{"compound": "ordered MgS0.4Se0.6", "space_group": "No. 119", "method": "PBE", "formation energy per atom [eV/atom]": -1.32}
{"compound": "In2SbBr", "space_group": "No. 187", "method": "LDA", "formation energy per atom [eV/atom]": -0.24}
{"compound": "GeBiSbTe4", "space_group": "R3m", "method": "LDA", "remark": "doubtful: it includes the strain energy of another functional's geometry", "formation energy per atom [eV/atom]": -0.01}
{"compound": "Sr2RuNbO6", "space_group": "No. 127", "method": "PBEsol", "formation energy per atom [eV/atom]": -2.53}